First-principles data

Li and Ta co-doped wurtzite GaN (8.33% and 8.33% of cation sites, respectively), stress-free, one quasi-random Ga40Li4Ta4N48 cell / DFT (PBEsol) (remark: the same calculation in r2SCAN+rVV10 missed its lab check) / high-frequency dielectric constant perpendicular to the c axis: 6.32 / ε_∞ parallel to c: 6.73
wurtzite AlN doped with 4.17% B on the cation sites, (0001) film at +2% biaxial strain, one quasi-random Al46B2N48 cell / r2SCAN meta-GGA (remark: the same calculation in r2SCAN+rVV10 missed its lab check) / high-frequency dielectric constant perpendicular to the c axis: 4.28 / ε_∞ parallel to c: 4.42
wurtzite AlN alloyed with Sc at 25% of cation sites, where Sc-containing and Sc-free basal cation planes alternate, stress-free, Al36Sc12N48 cell / r2SCAN+rVV10 (remark: this method missed its lab check) / high-frequency dielectric constant perpendicular to the c axis: 4.84 / ε_∞ parallel to c: 4.94
AlN (wurtzite), Hf content 12.5% of cation sites, compensating cation vacancies 4.17% of cation sites, stress-free, one quasi-random Al40Hf6N48 cell / r2SCAN meta-GGA (remark: the same calculation in r2SCAN+rVV10 missed its lab check) / high-frequency dielectric constant perpendicular to the c axis: 4.57 / ε_∞ parallel to c: 4.78
wurtzite-type GaN with Sc substituting 25% of the cations in c-axis-oriented columns, stress-free, Ga36Sc12N48 cell / r2SCAN+rVV10 (remark: this method missed its lab check) / high-frequency dielectric constant perpendicular to the c axis: 5.69 / ε_∞ parallel to c: 5.77
Al0.75Sc0.25N (wurtzite), Si content 6.25% of cation sites, compensating cation vacancies 2.08% of cation sites, (0001) film at 0% biaxial strain, one quasi-random Al32Sc12Si3N48 cell / r2SCAN meta-GGA (remark: the same calculation in r2SCAN+rVV10 missed its lab check) / high-frequency dielectric constant perpendicular to the c axis: 4.78 / ε_∞ parallel to c: 5.00
Zn and Ti co-doped wurtzite AlN (16.7% and 16.7% of cation sites, respectively), (0001) film at +2% biaxial strain, one quasi-random Al32Zn8Ti8N48 cell / DFT (PBEsol) (remark: the same calculation in r2SCAN+rVV10 missed its lab check) / high-frequency dielectric constant perpendicular to the c axis: 5.84 / ε_∞ parallel to c: 6.26
Ca and Zr co-doped wurtzite AlN (16.7% and 16.7% of cation sites, respectively), (0001) film at +2% biaxial strain, one quasi-random Al32Ca8Zr8N48 cell / DFT (PBEsol) (remark: the same calculation in r2SCAN+rVV10 missed its lab check) / high-frequency dielectric constant perpendicular to the c axis: 5.64 / ε_∞ parallel to c: 5.87
anion-substituted WZ ZnO ([Se] = 4.17% of anions), stress-free, Zn48O46Se2 cell / DFT (PBEsol) (remark: the same calculation in r2SCAN+rVV10 missed its lab check) / high-frequency dielectric constant perpendicular to the c axis: 5.48 / ε_∞ parallel to c: 5.61
wurtzite GaN doped with 16.7% Lu on the cation sites, (0001) film at -1% biaxial strain, one quasi-random Ga40Lu8N48 cell / DFT (PBEsol) (remark: the same calculation in r2SCAN+rVV10 missed its lab check) / high-frequency dielectric constant perpendicular to the c axis: 6.08 / ε_∞ parallel to c: 6.29
wurtzite GaN with Hf on 12.5% of the cation sites and compensating vacancies on 4.17% of the cation sites, stress-free, one quasi-random Ga40Hf6N48 cell / r2SCAN+rVV10 (remark: this method missed its lab check) / high-frequency dielectric constant perpendicular to the c axis: 5.59 / ε_∞ parallel to c: 5.75
wurtzite Al0.75Sc0.25N doped with 8.33% La on the cation sites, (0001) film at -3% biaxial strain, one quasi-random Al32Sc12La4N48 cell / r2SCAN meta-GGA (remark: the same calculation in r2SCAN+rVV10 missed its lab check) / high-frequency dielectric constant perpendicular to the c axis: 5.26 / ε_∞ parallel to c: 5.40